First-principles data

[GGA-PBEsol] Sc5CoGa4 in P4/mmm, (110) surface, 9.1 Å film: magnetic moment per atom = 0.0 μB/atom
[GGA-PBEsol] CeIr2Sn2(100) in P4/nmm, 6.6-Å-thick slab: magnetic moment per atom = 0.1 μB/atom
[DFT-LDA] IrCo7Ni2(100) in C2/m, 6.2-Å-thick slab: magnetic moment per atom = 1.3 μB/atom
[DFT-LDA] Cs2TlMnCl6, (110)-oriented film, roughly 8 angstroms thick, using the ordered phase's crystallographic axes, outermost chlorine atoms replaced by fluorine: magnetic moment per atom = 0.4 μB/atom
[HSEsol] MnFe3Co(010) in Imm2, 3.5-Å-thick slab (remark: doubtful: the result may owe much to the strain of another method's geometry): magnetic moment per atom = 3.0 μB/atom
[GGA-PBEsol] FePt3Ni4(010) in Immm, 9.4-Å-thick slab: magnetic moment per atom = 0.9 μB/atom
[rVV10] low-temperature CrI3, 2D sheet, 1L: magnetic moment per atom = 0.8 μB/atom
[HISS] VAlO3 in P21/m (remark: not the ground state): magnetic moment per atom = 0.4 μB/atom
[PBEsol+SOC] NpAs2 in P4/nmm: magnetic moment per atom = 0.8 μB/atom
[GGA-PBEsol] Ru4Ir4Co(100) in I4/mmm, 8.0-Å-thick slab: magnetic moment per atom = 0.1 μB/atom
[TASK] KGeVCl6(11-20) in P312, 13.0-Å-thick slab: magnetic moment per atom = 0.2 μB/atom
[HSE03] PrSn2 in Cmmm: magnetic moment per atom = 0.7 μB/atom
[HISS] TaCrAlC, (10-10)-oriented film, roughly 8 angstroms thick, using the ordered phase's crystallographic axes, outermost aluminum atoms replaced by silicon: magnetic moment per atom = 0.6 μB/atom
[GGA-PBEsol] WNbCr2C3 in Cm: magnetic moment per atom = 0.1 μB/atom
[optB86b-vdW+SOC] MnAl, (100) film, about 8 Å thick (on the ordered crystal's own axes): magnetic moment per atom = 1.2 μB/atom
[GGA-PBEsol] SrIr2O6 in P-31m: magnetic moment per atom = 0.2 μB/atom